r2SCAN predicts that As-doped (10^17.4 cm⁻³) ZnTe alloyed with 1% CdTe and grown at 950 °C with an anion share of 0.5 (remark: in holes, at the solubility limit) has a log10 of the doping limit per cm³ of 20.16.